Relaxed structures from a DFT study of interstitial Mg at the threading edge (a-type) dislocation in AlN (P63mc)

They can include metastable forms and reference structures, such as a clean host or a free molecule. Learned potentials proposed many of the starting structures, and made any amorphous part.

The defect in the dipole's cell (Al340MgN340), relaxed in r2SCAN:
681
Lattice="26.4386 0 -0.0002 1.6211 26.9622 -0.0001 0 0 9.9566" pbc="T T T"
Al 19.206 10.922 0.002
Al 16.265 11.099 0
Al 20.71 13.571 0.009
Al 17.792 13.774 0.007
Al 14.88 13.994 0.003
Al 22.202 16.171 0.011
Al 19.314 16.423 0.018
Al 16.404 16.666 0.017
Al 13.469 16.856 0.003
Al 18.021 19.334 0.042
Al 15.061 19.514 0.01
Al 12.034 19.628 0
Al 16.881 22.106 0
Al 13.703 22.263 0.002
Al 20.94 18.952 0.087
N 8.988 9.047 1.821
N 25.101 16.37 1.842
N 23.607 18.888 1.751
N 26.389 19.329 1.846
N 24.464 21.908 1.757
N 27.562 22.095 1.838
N 22.2 0.137 1.898
N 18.921 0.157 1.903
N 15.593 0.345 1.909
N 25.515 0.27 1.888
N 2.396 0.44 1.888
N 5.705 0.603 1.894
N 12.271 0.556 1.905
N 8.986 0.664 1.901
N 20.572 2.8 1.896
N 23.81 2.822 1.893
N 0.651 2.939 1.891
N 17.328 2.877 1.902
N 3.967 3.11 1.894
N 14.025 3.058 1.905
N 7.324 3.308 1.9
N 10.671 3.286 1.905
N 19.012 5.499 1.898
N 22.189 5.466 1.893
N 25.378 5.515 1.892
N 2.169 5.646 1.895
N 15.809 5.615 1.904
N 12.527 5.834 1.911
N 5.468 5.864 1.904
N 8.983 6.239 1.934
N 20.662 8.173 1.89
N 23.724 8.173 1.885
N 17.62 8.265 1.893
N 26.778 8.269 1.882
N 14.632 8.444 1.889
N 3.341 8.458 1.877
N 6.213 8.748 1.854
N 11.758 8.723 1.862
N 19.215 10.939 1.889
N 22.194 10.871 1.882
N 25.179 10.93 1.875
N 1.689 11.11 1.873
N 16.276 11.119 1.891
N 4.592 11.363 1.868
N 13.374 11.353 1.881
N 7.49 11.607 1.857
N 10.484 11.601 1.861
N 20.72 13.6 1.886
N 23.671 13.584 1.869
N 17.808 13.796 1.896
N 26.598 13.758 1.864
N 3.062 14.013 1.868
N 14.898 14.017 1.892
N 5.991 14.222 1.867
N 11.976 14.221 1.879
N 8.985 14.292 1.87
N 22.196 16.231 1.875
N 19.324 16.455 1.902
N 1.539 16.672 1.861
N 16.419 16.688 1.907
N 4.482 16.866 1.866
N 13.479 16.874 1.891
N 7.475 16.966 1.873
N 10.488 16.969 1.88
N 20.891 19.113 1.947
N 18.015 19.343 1.932
N 2.908 19.509 1.858
N 15.049 19.527 1.899
N 5.926 19.622 1.872
N 12.029 19.634 1.89
N 8.978 19.666 1.881
N 16.842 22.119 1.904
N 4.25 22.225 1.87
N 7.4 22.311 1.882
N 10.547 22.325 1.892
N 13.691 22.26 1.901
N 22.191 24.364 1.917
N 18.772 24.588 1.921
N 25.59 24.566 1.879
N 2.472 24.75 1.877
N 15.448 24.816 1.908
N 5.738 24.893 1.885
N 12.197 24.947 1.901
N 8.974 24.971 1.893
N 20.089 21.845 2.08
Al 25.109 18.117 2.44
Al 23.553 20.536 2.395
Al 26.135 21.118 2.436
Al 23.97 23.651 2.437
Al 27.313 23.867 2.444
Al 22.189 1.95 2.473
Al 18.938 1.972 2.476
Al 15.643 2.144 2.482
Al 25.473 2.063 2.47
Al 2.343 2.228 2.471
Al 5.675 2.404 2.474
Al 12.315 2.357 2.482
Al 8.993 2.475 2.478
Al 20.591 4.6 2.479
Al 23.791 4.62 2.477
Al 0.582 4.728 2.476
Al 17.387 4.677 2.483
Al 14.13 4.848 2.487
Al 3.859 4.894 2.479
Al 7.226 5.098 2.498
Al 10.785 5.072 2.507
Al 19.11 7.295 2.487
Al 22.192 7.26 2.483
Al 25.282 7.308 2.48
Al 1.913 7.433 2.481
Al 16.057 7.409 2.49
Al 4.91 7.624 2.483
Al 13.066 7.601 2.491
Al 7.727 7.926 2.492
Al 10.236 7.909 2.493
Al 20.685 9.961 2.488
Al 23.703 9.961 2.482
Al 17.69 10.059 2.491
Al 26.707 10.06 2.478
Al 14.745 10.243 2.488
Al 3.225 10.251 2.475
Al 6.123 10.518 2.473
Al 11.845 10.5 2.48
Al 8.985 10.744 2.474
Al 22.192 12.646 2.486
Al 19.211 12.721 2.496
Al 25.18 12.708 2.474
Al 1.683 12.899 2.47
Al 16.285 12.915 2.493
Al 4.59 13.148 2.471
Al 13.375 13.142 2.486
Al 7.504 13.355 2.477
Al 10.464 13.351 2.482
Al 23.687 15.341 2.475
Al 20.7 15.36 2.504
Al 26.618 15.534 2.462
Al 17.798 15.584 2.507
Al 3.071 15.804 2.465
Al 14.891 15.811 2.496
Al 6.005 15.993 2.473
Al 11.959 15.995 2.487
Al 8.983 16.06 2.48
Al 22.206 17.951 2.509
Al 19.344 18.22 2.544
Al 1.497 18.465 2.452
Al 16.466 18.487 2.509
Al 4.449 18.649 2.464
Al 7.464 18.746 2.473
Al 10.496 18.75 2.482
Al 13.509 18.661 2.492
Al 18.318 21.134 2.511
Al 2.731 21.289 2.45
Al 15.221 21.313 2.49
Al 5.849 21.406 2.464
Al 12.101 21.42 2.483
Al 8.977 21.451 2.474
Al 20.381 23.636 2.521
Al 17.043 23.896 2.486
Al 4.143 24.008 2.458
Al 13.79 24.048 2.483
Al 7.374 24.1 2.468
Al 10.579 24.115 2.477
Al 22.175 26.223 2.469
Al 18.838 26.392 2.478
Al 25.51 26.358 2.462
Al 2.398 26.532 2.463
Al 15.51 26.608 2.482
Al 5.704 26.685 2.467
Al 12.229 26.745 2.478
Al 8.977 26.769 2.473
Al 21.022 20.639 3.125
N 23.006 20.667 4.081
N 7.696 7.835 4.343
N 10.268 7.821 4.346
N 8.984 10.714 4.331
N 23.676 15.343 4.349
N 26.61 15.536 4.347
N 25.022 18.159 4.312
N 1.467 18.448 4.34
N 18.935 1.996 4.39
N 22.19 1.968 4.384
N 25.473 2.085 4.379
N 15.64 2.174 4.393
N 2.342 2.254 4.381
N 5.676 2.429 4.388
N 12.307 2.387 4.396
N 8.992 2.499 4.393
N 20.594 4.613 4.384
N 23.791 4.634 4.38
N 0.578 4.747 4.379
N 17.39 4.693 4.388
N 3.852 4.915 4.384
N 14.133 4.87 4.393
N 7.235 5.128 4.394
N 10.761 5.109 4.399
N 19.115 7.293 4.379
N 22.193 7.263 4.376
N 25.277 7.31 4.372
N 1.897 7.428 4.367
N 16.071 7.4 4.379
N 4.876 7.6 4.361
N 13.097 7.575 4.371
N 17.685 10.043 4.379
N 20.683 9.954 4.376
N 23.704 9.956 4.369
N 26.71 10.051 4.364
N 3.228 10.234 4.362
N 14.739 10.221 4.377
N 6.126 10.49 4.352
N 11.841 10.471 4.361
N 22.19 12.638 4.37
N 19.199 12.702 4.381
N 25.186 12.701 4.359
N 1.692 12.886 4.359
N 16.268 12.889 4.383
N 4.602 13.127 4.357
N 13.36 13.118 4.374
N 7.511 13.335 4.351
N 10.455 13.33 4.357
N 20.679 15.341 4.38
N 17.775 15.551 4.395
N 3.076 15.785 4.354
N 14.875 15.787 4.385
N 6.009 15.979 4.357
N 8.98 16.047 4.363
N 11.947 15.977 4.372
N 22.115 17.96 4.364
N 19.295 18.172 4.42
N 16.441 18.461 4.397
N 4.438 18.639 4.357
N 13.495 18.647 4.385
N 7.458 18.74 4.366
N 10.489 18.742 4.374
N 18.247 21.118 4.428
N 25.97 21.091 4.35
N 2.681 21.286 4.362
N 15.198 21.312 4.399
N 5.833 21.409 4.37
N 12.092 21.422 4.387
N 8.97 21.455 4.377
N 20.39 23.646 4.446
N 23.94 23.645 4.36
N 17.034 23.918 4.406
N 27.292 23.864 4.362
N 4.133 24.021 4.371
N 7.37 24.114 4.378
N 10.576 24.129 4.386
N 13.785 24.064 4.395
N 22.166 26.245 4.389
N 18.833 26.425 4.394
N 25.505 26.373 4.378
N 2.393 26.554 4.375
N 15.504 26.639 4.396
N 5.703 26.708 4.38
N 8.976 26.79 4.386
N 12.225 26.768 4.392
Al 12.54 5.841 4.947
Al 5.453 5.872 4.939
Al 8.986 6.293 4.863
Al 8.986 8.987 4.944
Al 1.546 16.65 4.95
Al 23.494 18.998 4.927
Al 26.351 19.297 4.932
Al 24.219 21.86 4.919
Al 25.567 24.574 4.943
Al 18.909 0.186 4.967
Al 22.191 0.159 4.955
Al 25.51 0.293 4.955
Al 15.59 0.374 4.971
Al 2.394 0.466 4.957
Al 5.706 0.625 4.96
Al 12.27 0.579 4.969
Al 8.986 0.682 4.964
Al 20.57 2.817 4.964
Al 23.809 2.841 4.959
Al 17.326 2.898 4.966
Al 0.648 2.963 4.958
Al 3.965 3.135 4.957
Al 14.025 3.082 4.966
Al 7.324 3.332 4.955
Al 10.67 3.312 4.958
Al 19.016 5.506 4.966
Al 22.189 5.474 4.964
Al 25.374 5.526 4.96
Al 15.819 5.623 4.964
Al 2.158 5.658 4.955
Al 20.662 8.168 4.972
Al 23.724 8.171 4.967
Al 17.622 8.255 4.975
Al 26.775 8.264 4.964
Al 3.334 8.444 4.963
Al 14.638 8.426 4.974
Al 6.217 8.711 4.955
Al 11.753 8.688 4.962
Al 19.206 10.922 4.98
Al 22.193 10.861 4.974
Al 25.184 10.921 4.966
Al 1.698 11.095 4.962
Al 16.263 11.096 4.979
Al 4.605 11.34 4.961
Al 13.361 11.328 4.973
Al 7.501 11.577 4.962
Al 10.471 11.571 4.965
Al 20.708 13.58 4.987
Al 23.673 13.577 4.969
Al 26.607 13.75 4.959
Al 17.785 13.766 4.989
Al 3.079 13.99 4.958
Al 14.879 13.993 4.98
Al 6.005 14.201 4.962
Al 11.96 14.199 4.973
Al 8.984 14.275 4.965
Al 22.176 16.22 4.976
Al 19.289 16.411 5.019
Al 25.083 16.386 4.952
Al 16.397 16.667 4.993
Al 4.489 16.849 4.958
Al 13.464 16.857 4.982
Al 7.477 16.955 4.965
Al 10.482 16.957 4.972
Al 17.972 19.332 5.014
Al 2.885 19.492 4.952
Al 15.035 19.518 4.995
Al 5.918 19.616 4.961
Al 12.023 19.629 4.979
Al 8.974 19.663 4.969
Al 16.804 22.131 5.015
Al 27.481 22.082 4.954
Al 4.226 22.23 4.956
Al 7.393 22.319 4.963
Al 10.544 22.332 4.972
Al 13.684 22.267 4.983
Al 22.146 24.409 4.965
Al 18.751 24.627 4.994
Al 2.459 24.765 4.951
Al 15.445 24.84 4.98
Al 5.735 24.911 4.958
Al 8.974 24.987 4.964
Al 12.197 24.963 4.972
Al 20.766 19.048 5.113
Al 19.9 21.857 5.127
N 6.213 8.747 6.832
N 11.757 8.724 6.84
N 8.987 9.047 6.8
N 4.591 11.364 6.846
N 7.489 11.607 6.835
N 10.484 11.602 6.84
N 23.673 13.582 6.845
N 26.593 13.769 6.844
N 3.061 14.014 6.846
N 5.99 14.222 6.845
N 8.984 14.292 6.848
N 22.198 16.205 6.834
N 25.082 16.4 6.827
N 1.536 16.673 6.838
N 4.479 16.866 6.845
N 23.55 19.003 6.792
N 26.371 19.313 6.808
N 2.891 19.502 6.836
N 5.918 19.62 6.85
N 24.103 21.789 6.834
N 27.447 22.055 6.847
N 22.195 0.138 6.87
N 18.916 0.168 6.885
N 25.505 0.256 6.867
N 2.39 0.432 6.867
N 15.586 0.359 6.884
N 5.702 0.6 6.873
N 12.269 0.557 6.884
N 8.985 0.663 6.88
N 20.572 2.802 6.875
N 23.809 2.821 6.87
N 0.648 2.935 6.87
N 17.326 2.881 6.881
N 3.965 3.107 6.872
N 14.022 3.062 6.882
N 7.322 3.307 6.879
N 10.67 3.287 6.883
N 19.012 5.5 6.876
N 22.189 5.466 6.871
N 25.378 5.514 6.869
N 2.168 5.645 6.873
N 15.808 5.617 6.883
N 12.526 5.836 6.889
N 5.466 5.863 6.882
N 8.983 6.239 6.912
N 20.662 8.173 6.868
N 23.725 8.174 6.863
N 17.62 8.266 6.871
N 26.778 8.269 6.86
N 14.632 8.445 6.867
N 3.34 8.458 6.855
N 19.214 10.94 6.868
N 22.194 10.871 6.86
N 25.179 10.93 6.852
N 1.688 11.113 6.851
N 16.277 11.122 6.87
N 13.374 11.354 6.859
N 20.719 13.599 6.864
N 17.811 13.804 6.878
N 14.899 14.018 6.87
N 11.976 14.221 6.857
N 19.336 16.482 6.905
N 16.42 16.692 6.881
N 13.479 16.874 6.869
N 7.474 16.967 6.851
N 10.488 16.969 6.859
N 20.952 19.157 6.946
N 18.029 19.346 6.893
N 15.056 19.525 6.884
N 12.031 19.633 6.87
N 8.976 19.666 6.86
N 16.845 22.113 6.909
N 4.218 22.215 6.853
N 7.39 22.308 6.862
N 10.545 22.324 6.871
N 13.693 22.257 6.883
N 22.173 24.396 6.876
N 25.552 24.524 6.857
N 18.74 24.633 6.893
N 2.451 24.729 6.858
N 15.445 24.817 6.889
N 5.731 24.887 6.864
N 12.196 24.946 6.88
N 8.971 24.969 6.872
N 20.006 21.935 6.956
Al 22.191 1.949 7.45
Al 25.469 2.055 7.448
Al 2.34 2.222 7.449
Al 1.68 12.904 7.448
Al 4.589 13.148 7.449
Al 23.688 15.338 7.45
Al 26.605 15.553 7.438
Al 3.066 15.805 7.443
Al 22.196 17.923 7.441
Al 25.049 18.175 7.405
Al 1.471 18.467 7.43
Al 4.438 18.65 7.442
Al 22.664 20.539 7.447
Al 25.909 21.06 7.387
Al 2.672 21.279 7.425
Al 5.833 21.404 7.441
Al 23.89 23.617 7.413
Al 27.277 23.839 7.426
Al 4.13 24.001 7.437
Al 7.369 24.097 7.447
Al 25.493 26.335 7.436
Al 2.388 26.519 7.441
Al 5.7 26.68 7.445
Al 18.937 1.979 7.457
Al 15.639 2.151 7.461
Al 5.673 2.401 7.452
Al 12.314 2.359 7.46
Al 8.993 2.475 7.457
Al 20.592 4.601 7.458
Al 23.791 4.619 7.454
Al 0.581 4.726 7.454
Al 17.386 4.679 7.462
Al 3.857 4.892 7.457
Al 14.129 4.851 7.465
Al 7.225 5.097 7.476
Al 10.784 5.073 7.486
Al 19.11 7.295 7.465
Al 22.193 7.261 7.461
Al 25.282 7.308 7.458
Al 1.912 7.433 7.459
Al 16.057 7.41 7.469
Al 4.909 7.623 7.461
Al 13.066 7.602 7.47
Al 7.727 7.926 7.47
Al 10.236 7.909 7.471
Al 20.685 9.962 7.466
Al 23.704 9.961 7.459
Al 17.69 10.06 7.47
Al 26.708 10.06 7.455
Al 14.745 10.245 7.466
Al 3.224 10.252 7.453
Al 6.122 10.517 7.451
Al 11.845 10.501 7.458
Al 8.985 10.744 7.452
Al 22.193 12.646 7.462
Al 19.211 12.722 7.474
Al 25.181 12.708 7.451
Al 16.287 12.921 7.471
Al 13.376 13.143 7.464
Al 7.504 13.355 7.455
Al 10.464 13.351 7.46
Al 20.703 15.36 7.48
Al 17.806 15.602 7.484
Al 14.896 15.813 7.473
Al 6.003 15.994 7.451
Al 11.96 15.995 7.465
Al 8.982 16.061 7.458
Al 19.415 18.299 7.514
Al 16.491 18.49 7.487
Al 7.46 18.747 7.451
Al 10.496 18.75 7.461
Al 13.515 18.66 7.471
Al 18.393 21.125 7.51
Al 15.231 21.311 7.48
Al 12.102 21.419 7.463
Al 8.973 21.451 7.453
Al 20.374 23.669 7.471
Al 17.049 23.896 7.472
Al 13.791 24.046 7.463
Al 10.578 24.114 7.456
Al 22.171 26.234 7.451
Al 18.826 26.412 7.467
Al 15.511 26.61 7.462
Al 12.228 26.744 7.457
Al 8.975 26.768 7.452
N 25.278 7.31 9.35
N 1.898 7.427 9.346
N 4.877 7.599 9.339
N 13.097 7.576 9.349
N 7.696 7.834 9.321
N 10.268 7.821 9.324
N 23.706 9.954 9.347
N 26.713 10.048 9.342
N 3.23 10.233 9.34
N 6.126 10.489 9.331
N 11.841 10.472 9.34
N 8.985 10.714 9.309
N 22.193 12.632 9.348
N 25.193 12.691 9.336
N 1.696 12.884 9.336
N 4.603 13.127 9.336
N 7.512 13.335 9.33
N 10.456 13.33 9.335
N 23.697 15.316 9.329
N 26.621 15.531 9.322
N 3.079 15.785 9.333
N 6.012 15.979 9.335
N 8.982 16.048 9.341
N 22.193 17.869 9.312
N 25.057 18.148 9.278
N 1.473 18.45 9.323
N 4.441 18.64 9.335
N 7.461 18.741 9.344
N 25.927 21.069 9.298
N 2.673 21.283 9.331
N 5.832 21.409 9.346
N 23.92 23.651 9.338
N 27.282 23.864 9.34
N 4.131 24.021 9.348
N 18.936 2.005 9.369
N 22.198 1.98 9.362
N 25.474 2.085 9.356
N 15.636 2.179 9.373
N 2.342 2.253 9.358
N 5.676 2.429 9.366
N 12.308 2.386 9.375
N 8.992 2.498 9.371
N 20.594 4.616 9.362
N 23.793 4.638 9.358
N 0.578 4.746 9.357
N 17.389 4.694 9.367
N 3.852 4.915 9.362
N 14.131 4.872 9.372
N 7.236 5.127 9.372
N 10.761 5.109 9.377
N 19.115 7.294 9.357
N 22.193 7.263 9.354
N 16.071 7.401 9.357
N 17.685 10.044 9.357
N 20.683 9.953 9.354
N 14.74 10.223 9.355
N 19.199 12.701 9.359
N 16.272 12.896 9.361
N 13.362 13.118 9.352
N 20.693 15.33 9.36
N 17.791 15.569 9.371
N 14.882 15.788 9.364
N 11.951 15.978 9.35
N 19.395 18.231 9.404
N 16.483 18.455 9.381
N 13.512 18.647 9.364
N 10.495 18.743 9.353
N 22.741 20.631 9.358
N 18.332 21.059 9.395
N 15.229 21.309 9.384
N 12.103 21.421 9.366
N 8.973 21.455 9.355
N 20.442 23.83 9.365
N 17.062 23.914 9.389
N 7.37 24.114 9.356
N 10.579 24.128 9.364
N 13.794 24.062 9.374
N 22.194 26.288 9.373
N 25.505 26.373 9.351
N 18.824 26.452 9.382
N 2.393 26.551 9.351
N 15.507 26.636 9.376
N 5.703 26.707 9.358
N 8.977 26.789 9.364
N 12.226 26.766 9.37
Al 8.986 6.292 9.841
Al 24.199 21.843 9.822
Al 18.914 0.191 9.939
Al 22.203 0.175 9.935
Al 25.511 0.293 9.93
Al 2.394 0.465 9.934
Al 5.706 0.625 9.938
Al 12.272 0.576 9.947
Al 8.987 0.681 9.942
Al 20.572 2.82 9.941
Al 23.813 2.846 9.937
Al 17.325 2.899 9.944
Al 0.649 2.963 9.935
Al 3.965 3.134 9.935
Al 14.024 3.083 9.945
Al 7.324 3.331 9.933
Al 10.671 3.311 9.936
Al 19.016 5.507 9.945
Al 22.19 5.475 9.942
Al 25.375 5.527 9.938
Al 15.818 5.624 9.942
Al 2.159 5.657 9.933
Al 12.539 5.842 9.925
Al 5.454 5.872 9.917
Al 20.662 8.168 9.95
Al 23.725 8.17 9.945
Al 26.777 8.263 9.942
Al 3.334 8.443 9.941
Al 6.218 8.711 9.933
Al 11.753 8.688 9.94
Al 8.986 8.987 9.922
Al 25.187 10.915 9.945
Al 1.7 11.093 9.94
Al 4.605 11.339 9.939
Al 7.501 11.577 9.94
Al 10.472 11.571 9.944
Al 23.682 13.56 9.948
Al 26.611 13.746 9.934
Al 3.08 13.99 9.935
Al 6.006 14.201 9.94
Al 8.985 14.276 9.944
Al 25.095 16.378 9.918
Al 1.55 16.65 9.925
Al 4.491 16.85 9.935
Al 7.479 16.956 9.942
Al 10.485 16.958 9.95
Al 23.529 18.968 9.852
Al 26.356 19.301 9.902
Al 2.89 19.495 9.926
Al 5.92 19.617 9.938
Al 8.978 19.663 9.947
Mg 20.15 21.91 9.936
Al 27.464 22.074 9.889
Al 4.223 22.229 9.926
Al 7.394 22.318 9.939
Al 10.55 22.331 9.949
Al 22.153 24.453 9.932
Al 25.561 24.573 9.918
Al 2.457 24.763 9.927
Al 5.735 24.911 9.935
Al 8.976 24.986 9.942
Al 12.203 24.96 9.949
Al 15.588 0.379 9.951
Al 17.622 8.255 9.953
Al 14.638 8.427 9.952
Al 22.194 10.857 9.952
Al 13.361 11.329 9.951
Al 11.961 14.2 9.951
Al 18.794 24.638 9.951
Al 15.461 24.83 9.954
